Simulation summary

Within GGA-PBE, Pb8S6SeTe (R-3m) (-1.5% [0001] uniaxial strain) is found to have an a-axis length of 4.335 Å, a unit-cell edge length c of 83.32 Å, a crystallographic density Dx of 7.554 g/cm³, an average nearest-neighbor distance of 3.027 Å, a min. S–1NN distance of 3.002 Å and a maximum distance from S to its first-shell neighbors of 3.016 Å.

TlGaSb2 (P4/mmm) (on the lattice of TlGaBi2) was studied in GGA-PBE (remark: doubtful: the k-mesh, or the interpolation on it, may be too coarse), where its density of states N(E) averaged over approximately EF ± 0.2 eV equals 0.440 states/eV per atom and its mean magnitude of the group velocity on the Fermi surface equals 6.839 10⁵ m/s.

In experiments on unstrained WO3 (phase not stated), the band gap is 2.6 eV (direct). Within GW (G0W0 from LDA), WO3 (Pm-3m) (+2% biaxial strain in the (110) plane) is found to have a calculated energy gap of 1.08 eV.

intermetallic Fe3GaBi (R-3m) was studied in r²SCAN, where its magnetic moment per atom equals 1.43 Bohr magnetons per atom.